{"compound": "Al4TeS5", "space_group": "#44", "method": "DFT (r2SCAN)", "electron band mass [m0]": 0.43}
{"compound": "BaGeP2", "space_group": "#122", "method": "DFT (r2SCAN)", "electron band mass [m0]": 0.36}
{"compound": "Ag3AuIn4O8", "space_group": "#166", "method": "DFT (r2SCAN)", "electron band mass [m0]": 0.51}
{"compound": "Ba2ZrMnO6", "space_group": "#225", "method": "TASK", "remark": "not the ground state; doubtful", "electron band mass [m0]": 0.42}
{"compound": "CsRbTe3", "space_group": "#36", "method": "DFT (PBEsol)", "electron band mass [m0]": 0.57}
{"compound": "YAsS4", "space_group": "#2", "method": "rev-vdW-DF2", "electron band mass [m0]": 0.71}
{"compound": "BeTlSbCl6", "space_group": "#143", "system": "freestanding sheet, 2 layers", "method": "EV93", "electron band mass [m0]": 3.09}
{"compound": "CaPb3Mo2O10", "space_group": "#25", "method": "r²SCAN+rVV10", "remark": "doubtful", "electron band mass [m0]": 3.38}
{"compound": "BaCa3Pd2O6", "space_group": "C2", "method": "vdW-DF-cx", "remark": "doubtful", "electron band mass [m0]": 0.90}
{"compound": "Mg2Ga4SnGeN8", "space_group": "#38", "method": "TASK", "electron band mass [m0]": 0.21}
{"compound": "SrMg2P2O8", "space_group": "#147", "method": "DFT (r2SCAN)", "electron band mass [m0]": 0.51}
{"compound": "Ge2SnSiO8", "space_group": "Imm2", "method": "DFT-LDA", "electron band mass [m0]": 0.25}